First-principles data

Formula, Symmetry, Case, Theory, Result
tetragonal Cd2PCl(110) slab, No. 122, -, r²SCAN+rVV10, E_surf 0.45 J m-2
AcTa2O6, P4/mmm, -, optB88-vdW, atomic volume 14.4 Å^3/atom
CsAg, Pm-3m, -, DFT (r2SCAN), atomic volume 43.6 Å^3/atom
rhombohedral LuAlB2O6, No. 148, temperature: 300, "Boltzmann equation in PET-MAD, on a structure that the potential relaxed and DFT didn't", "mean LTC at 300 K (phonon Boltzmann equation, machine-learned force field) 11.26 W/(m K); largest eigenvalue of the κl tensor at 300 K (MLIP + BTE) 11.30 W/(m K); lowest principal lattice thermal conductivity (LTC) at 300 K from a phonon BTE calculation with a machine learning potential (MLP) 11.19 W/(m K); ratio of largest to smallest principal lattice thermal conductivity at 300 K from the phonon Boltzmann equation with a machine-learnt potential 1.01; mean lattice contribution to the thermal conductivity at 300 K with all elements monoisotopic (Boltzmann equation, machine-learnt potential) 11.35 W/(m K); average phonon linewidth-to-frequency ratio at 300 K from the Boltzmann transport equation with a machine-learned interatomic potential 1.21 %"
monoclinic Ag2NOF7, No. 5, -, r²SCAN+rVV10, formation energy -0.99 eV/atom
orthorhombic YMnGa, No. 74, -, DFT (r2SCAN), K0 72 GPa
tetragonal MnAg2, No. 139, -, DFT (r2SCAN), formation energy 0.03 eV/atom
AgZn2BO4, I-42m, -, DFT (r2SCAN), "κ_lat along the a axis at 300 K from the phonon Boltzmann equation in r2SCAN 7.25 W/(m K); lattice thermal cond. κ_latt ∥ b (T = 300 K, r2SCAN, Boltzmann eq.) 7.25 W/(m K); c-axis phonon thermal conductivity κph at T = 300 K (Boltzmann transport equation, r²SCAN meta-GGA) 5.29 W/(m K); mean free path above which phonons carry half of the heat at 300 K (Boltzmann transport, r²SCAN) 38.9 nm; Tr(κL)/3 of the isotopically pure material at 300 K (BTE, r2SCAN functional) 6.76 W/(m K); four-phonon contribution to the total scattering rate of heat-carrying phonons at 300 K (BTE, r2SCAN) 13.7 %"
rhombohedral YbOs3PtSb12(12-32) slab, No. 148, -, DFT (r2SCAN), E_surf 1.08 J m-2
rhombohedral PbSnGe2Te4, No. 160, "temperature: 600, bands: hse06, carriers: holes, doping: 19", perturbation theory (r²SCAN), ε∞ (AMSET input) 34.8
monoclinic Co2Al9(111) slab, No. 14, NM calculation, DFT (r2SCAN), work function Φ 4.09 eV
monoclinic K3Na2AlGe2S8, No. 5, -, DFT (r2SCAN), "κ_lat along the a axis at 300 K from the phonon Boltzmann equation in r2SCAN 1.10 W/(m K); lattice thermal cond. κ_latt ∥ b (T = 300 K, r2SCAN, Boltzmann eq.) 0.45 W/(m K); c-axis phonon thermal conductivity κph at T = 300 K (Boltzmann transport equation, r²SCAN meta-GGA) 0.58 W/(m K); mean free path above which phonons carry half of the heat at 300 K (Boltzmann transport, r²SCAN) 11.6 nm; Tr(κL)/3 of the isotopically pure material at 300 K (BTE, r2SCAN functional) 0.74 W/(m K); four-phonon contribution to the total scattering rate of heat-carrying phonons at 300 K (BTE, r2SCAN) 12.8 %"
orthorhombic Ag3TaSe2S2(010) slab, No. 31, -, r²SCAN+rVV10, E_surf 0.22 J m-2
rhombohedral MnSi(BO3)2, No. 148, -, r²SCAN+U, magnetization M 0.00 μB per atom
tetragonal Ba8O7, No. 123, -, r²SCAN+rVV10, volumetric mass density 5.93 g/cm^3; cohesive energy of the solid 5.12 eV/atom; DOS at the Fermi level 0.209 per eV per atom
cubic YTc2, No. 227, -, "r²SCAN, harmonic", "min ω_opt(Γ) (r2SCAN, < 0 if imaginary) 97 cm-1; r2SCAN frequency of the highest-lying Γ phonon before the LO-TO correction 263 cm-1; lowest r2SCAN phonon frequency at zone-boundary points q = G/2 (negative if imaginary) -51 cm-1; largest imaginary phonon frequency (r2SCAN, given as negative, 0 if none) -54 cm-1; maximum phonon frequency (r2SCAN) 263 cm-1"